First-principles data

Crystal; Symmetry; Case; Functional; Remark; E_vac − E_CBM [eV]
MoSeTe; #8; 2D sheet, 1 layer; HSE06@PBE; doubtful; 3.13